Computed values

Within HSE06, Zr on Hf's site next to a vacancy of O in HfO2 [Pca21] (charge +1, spin 1/2, on the O site with 3 Hf at a mean 2.10 Å, about C1 symmetry, nucleus: Hf with 7 O at 2.04 to 2.26 Å, 6.43 Å from the atom with the most spin) (remark: the electron may be partly the host's own) is found to have a spin density integrated over the atom's Voronoi cell of 0.004 electrons and a d contribution to the site's PAW-sphere spin magnetisation of 0.003 electrons.
A C atom (bonded to 2 H and 2 C) of intact adsorbed (3-aminopropyl)triethoxysilane on dehydrated amorphous SiO2 with strained, exposed Si sites and 1.4 free OH/nm² (surface coverage 0.69 nm⁻²) was studied in r2SCAN+rVV10 (remark: one small patch, and a learned potential made the glass; the surface is metastable, as it has a lower form), where its bond length d(C-H) equals 1.09 Å, its d_C-C equals 1.53 Å and its vertical position with respect to the top non-H surface atom prior to adsorption equals 0.4 Å.